DFT results

Within r2SCAN+rVV10, Cl<sub>4</sub>F<sub>2</sub>Rb<sub>2</sub>Tc (C2/m, no. 12) is found to have an electron effective mass m<sub>n</sub>* (density of states) of 20 m_e, an electron effective density of states (Nc) at room temperature of 2.3e+21 cm^-3, an energy difference from the first conduction band to the next with the same spin of 0.46 eV, a hole eff. mass of 6.3 m_e, a hole density-of-states effective mass of 9.5 m_e and an effective density of states for holes at room temperature of 7.4e+20 cm^-3.

Within DFT-r2SCAN, CsCu<sub>3</sub>Lu<sub>2</sub>Se<sub>5</sub> (Cmcm, no. 63) is found to have an electron effective mass m<sub>n</sub>* (density of states) of 0.78 m_e, an electron effective density of states (Nc) at room temperature of 1.7e+19 cm^-3, an energy separation between the two lowest conduction bands of 0.00 eV, a hole eff. mass of 0.98 m_e, a hole density-of-states effective mass of 1.1 m_e and an effective density of states for holes at room temperature of 2.9e+19 cm^-3.

CsGeS<sub>3</sub>Sc (P2<sub>1</sub>/m, no. 11) was studied in r2SCAN+rVV10, where its electron effective mass m<sub>n</sub>* (density of states) equals 1.2 m_e, its electron effective density of states (Nc) at room temperature equals 3.2e+19 cm^-3, its energy separation between the two lowest conduction bands equals 0.18 eV, its hole eff. mass equals 1.1 m_e, its hole density-of-states effective mass equals 3.0 m_e and its effective density of states for holes at room temperature equals 1.3e+20 cm^-3.

Within DFT-r2SCAN, Sc2Pd2BiSb (Pm) is found to have an electron effective mass m<sub>n</sub>* (density of states) of 2.7 m_e, an electron effective density of states (Nc) at room temperature of 1.1e+20 cm^-3, an energy separation between the two lowest conduction bands of 0.00 eV, a hole eff. mass of 0.35 m_e, a hole density-of-states effective mass of 0.94 m_e and an effective density of states for holes at room temperature of 2.3e+19 cm^-3.

CdCrF<sub>6</sub>K (P-31c, no. 163) was studied in r2SCAN+U, where its electron effective mass m<sub>n</sub>* (density of states) equals 1.2 m_e, its electron effective density of states (Nc) at room temperature equals 3.4e+19 cm^-3, its energy difference from the first conduction band to the next with the same spin equals 0.15 eV, its separation between E<sub>c</sub>↑ and E<sub>c</sub>↓ equals 0.01 eV, its hole density-of-states effective mass equals 30 m_e and its effective density of states for holes at room temperature equals 4.2e+21 cm^-3.

Within r2SCAN+rVV10, C<sub>7</sub>H<sub>6</sub>N<sub>2</sub>S (P2<sub>1</sub>/m, no. 11) is found to have an electron effective mass m<sub>n</sub>* (density of states) of 11 m_e, an electron effective density of states (Nc) at room temperature of 8.6e+20 cm^-3, an energy separation between the two lowest conduction bands of 0.00 eV, a hole eff. mass of 5.3 m_e, a hole density-of-states effective mass of 8.8 m_e and an effective density of states for holes at room temperature of 6.6e+20 cm^-3.

C<sub>11</sub>H<sub>11</sub>N<sub>3</sub>S<sub>2</sub> (P-1, no. 2) was studied in r2SCAN+rVV10, where its electron effective mass m<sub>n</sub>* (density of states) equals 4.8 m_e, its electron effective density of states (Nc) at room temperature equals 2.6e+20 cm^-3, its energy separation between the two lowest conduction bands equals 0.03 eV, its hole eff. mass equals 23 m_e, its hole density-of-states effective mass equals 10 m_e and its effective density of states for holes at room temperature equals 8.2e+20 cm^-3.

Within DFT-r2SCAN, Li<sub>5</sub>PaSe<sub>5</sub> (C2/m, no. 12) is found to have an electron effective mass m<sub>n</sub>* (density of states) of 17 m_e, an electron effective density of states (Nc) at room temperature of 1.7e+21 cm^-3, an energy separation between the two lowest conduction bands of 0.00 eV, a hole eff. mass of 0.94 m_e, a hole density-of-states effective mass of 4.1 m_e and an effective density of states for holes at room temperature of 2.1e+20 cm^-3.

Within r2SCAN+rVV10, NaAgGaCl5 (C2/c) is found to have an electron effective mass m<sub>n</sub>* (density of states) of 0.49 m_e, an electron effective density of states (Nc) at room temperature of 8.6e+18 cm^-3, an energy separation between the two lowest conduction bands of 0.76 eV, a hole eff. mass of 12 m_e, a hole density-of-states effective mass of 16 m_e and an effective density of states for holes at room temperature of 1.6e+21 cm^-3.

scheelite-type neodymium arsenate was studied in DFT-r2SCAN, where its electron effective mass m<sub>n</sub>* (density of states) equals 0.88 m_e, its electron effective density of states (Nc) at room temperature equals 2.1e+19 cm^-3, its energy separation between the two lowest conduction bands equals 0.96 eV, its hole eff. mass equals 5.0 m_e, its hole density-of-states effective mass equals 9.5 m_e and its effective density of states for holes at room temperature equals 7.3e+20 cm^-3.

ClF<sub>3</sub>Sr<sub>2</sub> (P-3m1, no. 164) was studied in DFT-r2SCAN, where its electron effective mass m<sub>n</sub>* (density of states) equals 0.50 m_e, its electron effective density of states (Nc) at room temperature equals 8.9e+18 cm^-3, its energy separation between the two lowest conduction bands equals 1.77 eV, its hole eff. mass equals 3.3 m_e, its hole density-of-states effective mass equals 4.1 m_e and its effective density of states for holes at room temperature equals 2.1e+20 cm^-3.

CaB3O3(OH)5·H2O (P-1) was studied in r2SCAN+rVV10, where its electron effective mass m<sub>n</sub>* (density of states) equals 0.61 m_e, its electron effective density of states (Nc) at room temperature equals 1.2e+19 cm^-3, its energy separation between the two lowest conduction bands equals 1.65 eV, its hole eff. mass equals 22 m_e, its hole density-of-states effective mass equals 20 m_e and its effective density of states for holes at room temperature equals 2.3e+21 cm^-3.